Calculated properties

DFT-HSE06 predicts that Pb3CdS2Se2 (R3m) (under biaxial strain of -1.5% in the (11-20) plane) has an out-of-plane strain ε_⊥ for the (11-20) orientation of 1.690 %.
DFT-r2SCAN predicts that Sr3Mg2P4 (C2/m) (under biaxial strain of -1% in the (100) plane) has a maximum first-shell bond length around strontium of 3.634 angstrom and an out-of-plane strain ε_⊥ for the (100) orientation of 0.453 %.
r2SCAN+D3(BJ) predicts that C3F6 (P-1) (at 2 GPa) has a maximum first-shell bond length around fluorine of 1.347 angstrom and a relative change in volume ΔV/V_0 of -11.37 %.
EAM (force field) gives W3Co2Al3 (P-62m) a cell volume per atom of 16.0 Å³ per atom.